Calculated properties

HSE06 on r2SCAN geometries gives a Ga atom (bonded to 4 O; 3.57 Å from the defect) at an O vacancy (charge +2; the missing O was bonded to 3 Ga; nearest metals Ga at 2.2 Å, Ga at 2.5 Å, Ga at 2.5 Å, Ga at 3.0 Å and Ga at 3.6 Å) in Ga2O3 with an amorphous structure (remark: such values missed their lab check; a learned potential made the glass) a gallium-71 quadrupolar coupling C_Q of 20.1 MHz.